{"formula": "HfHg", "sg": "Imma", "xc": "r2SCAN", "atomic volume [Å³/atom]": 21.1}
{"formula": "Mg2CdB2", "sg": "R-3m", "xc": "r2SCAN", "density [g cm⁻³]": 4.31, "cohesive energy per atom [eV/atom]": 3.50, "N(EF) [per eV per atom]": 0.24}
{"formula": "SnGe2S6", "sg": "Fdd2, #43", "xc": "PBE", "heat of formation [eV/atom]": -0.34}
{"formula": "LiAlVO4", "sg": "Imma", "xc": "r2SCAN", "heat of formation [eV/atom]": -2.79}
{"formula": "cubic perovskite RbSnI3", "xc": "r2SCAN+rVV10", "density [g cm⁻³]": 4.20, "energy relative to competing phases [meV atom⁻¹]": 67, "cohesive energy per atom [eV/atom]": 2.69}
{"formula": "CoAuO2", "sg": "R-3m, #166", "xc": "HSE06", "B (HSE06) [GPa]": 214, "shear modulus calculated with the HSE06 hybrid functional [GPa]": 83, "elastic modulus E at the HSE06 level [GPa]": 221}
{"formula": "PbSnMo2S6", "sg": "P1, #1", "xc": "r2SCAN+rVV10", "atomic volume [Å³/atom]": 21.3}
{"formula": "LiCo2Ga4", "sg": "I4/mmm", "xc": "PBE", "atomic volume [Å³/atom]": 13.8}